| crystal | symmetry | system | functional | valence band maximum below the vacuum level [eV] |
|---|---|---|---|---|
| ZnSiN₂ (11-20) surface | R3m | 6.1 Å film | LDA | 5.88 |